Compound & Space group & Theory & Result \\
\hline
Mg2Au4Sn & C2/m & r²SCAN & cell volume per atom 18 Å³ per atom \\
RbTi5Se8 & C2/m & HSE & calculated smallest valence-to-conduction band separation at the same k-point 0.78 eV \\
HfRhAs & Pnma & r²SCAN & Rh–As nearest-neighbor distance 2.49 Å; Hf–As nearest-neighbor distance 2.74 Å \\
Ca3Ni4In7 & C2/m & r²SCAN & formation energy per atom -0.3 eV per atom \\